Calculated properties

[r²SCAN+D3(BJ)] Be₂HgZn₃Te₆ [Cm], neutral point defect Va(Te) (site 1 of 6), calculated in a cell of 36 atoms: calculated widest gap near the Fermi level = 1.505 eV, calculated gap between filled and empty levels = 1.505 eV
[PBEsol] VSiSb [P4/nmm]: bulk modulus = 142 GPa
[HSE06] Y₈CTe₃S₃ [R3̄m], neutral point defect Va(Y) (3-fold site), calculated in a cell of 30 atoms: density of states within about 0.4 eV of the Fermi level = 0.440 states/eV per atom
[HSE06] (110) HfFeRhAl surface [F4̄3m], 6.5 Å thick film: density of states within about 0.2 eV of the Fermi level = 0.349 states/eV per atom, spin polarisation near the Fermi level = 7.45 %, largest spin moment on one atom = 2.614 μB
[BEEF-vdW] TlCuHfS₃ [Cmcm], point defect Bi(Hf), sublattice concentration 1/6 (remark: doubtful: it includes the strain energy of another functional's geometry): substitution energy = 4.5 eV
[r2SCAN] Pd2NiZn [Fm-3m], Pt substituting for Pd, 1 in 16: mean distance from the doped site to its 8 nearest neighbours = 2.595 Å
[PBEsol] Ti₁₀Ge₇ [P3̄1m], vanadium-for-titanium substitution (site 2 of 3), sublattice concentration 1/20: density of states within about 0.4 eV of the Fermi level = 0.709 states/eV per atom
[HSE06] (100) InGaAl₂P₄ surface [I4̄2m], 13.9 Å thick film: calculated band gap = 1.9 eV